DFT results

According to r²SCAN, Nb14IrPd [Cmmm] has an imaginary part of the interband dielectric function at 3 eV of 18 and an imaginary part of the interband dielectric function at 5 eV of 17.